PBE+D3(BJ) gives a sheet of 6H-CdI2 [P-3m1] (1 layer) an electron affinity of 3.83 eV.

DFT (r2SCAN) predicts that a (001) film of rubidium borohydride (RbBH4) (≈10-Å-thick layer with the outermost H substituted by Cl, indices in the ordered crystal's lattice basis) has an electron affinity of 2.33 eV.

DFT (PBEsol) gives the (0001) surface of K3Sb [P63/mmc] (5.3 Å film) an electron affinity of 1.76 eV. As measured, K3Sb (hexagonal, P63/mmc) has an electron affinity of 1.6 eV (n-type).

DFT (PBE) predicts that the (11-20) surface of Pb2SnS2Te [P3m1] (6.5 Å film) has an electron affinity of 3.88 eV.

DFT (r2SCAN) gives a (010)-oriented surface of ordered Mg0.25Cd0.25Zn0.5O [Amm2] (t_film = 8.0 Å) an electron affinity of 5.04 eV.

DFT (PBEsol) predicts that a sheet of InS has an electron affinity of 3.74 eV.

DFT (PBE) predicts that a (11-20)-oriented surface of BInP2 [R3m] (t_film = 5.5 Å) has an electron affinity of 4.14 eV.

DFT (PBEsol) gives a sheet of HfSSe [P-3m1] (3 layers) (remark: doubtful) an electron affinity of 5.38 eV.

DFT (PBEsol) gives a (110)-oriented surface of cubic double perovskite BYNO (t_film = 6.0 Å) an electron affinity of 2.73 eV.

DFT (PBEsol) predicts that the (100) surface of BaCdPF [P4/nmm] (6.6 Å film) has an electron affinity of 2.90 eV.

HSE06@PBE predicts that the (11-20) surface of CdMgTe2 [P3m1] (7.0 Å film) has an electron affinity of 3.29 eV.

rSCAN gives a sheet of Ge2SbScSe5 (remark: doubtful) an electron affinity of 4.08 eV.